FeIr2Zn (space group P4/mmm) / MACE-MPA-0 (machine-learned potential) (remark: not the ground state) / bulk modulus 219 GPa
Cu2CdPbS3Te (space group Cm) / DFT-PBEsol / bulk modulus 62 GPa
Ta6CrOsRu4 (space group Immm) / PET-OMat-S (machine-learned potential) / bulk modulus 243 GPa
Hf2Nb3CrN6 (space group P3m1) / MACE-MPA-0 (machine-learned potential) / bulk modulus 282 GPa
Ga<sub>3</sub>Al<sub>2</sub>P<sub>4</sub>Sb (space group Imm2, orthorhombic) / GFN1-xTB (tight binding) / bulk modulus 69 GPa
Ru<sub>2</sub>As<sub>3</sub>Bi (space group Pm, monoclinic) / PET-MAD-S 1.6 (machine-learned potential) / bulk modulus 142 GPa
Sr2AgCd (space group P21/m) / DFT-PBEsol / bulk modulus 28 GPa
Ni<sub>5</sub>GeAs (space group P4/mmm, tetragonal) / DFT-PBEsol / bulk modulus 198 GPa